Simulation summary

VReSi4 [C2/m], (100) surface, 19.1 Å film / revPBE / near-Fermi-level density of states (DOS, window half-width ≈ 0.2 eV): 0.357 states/eV per atom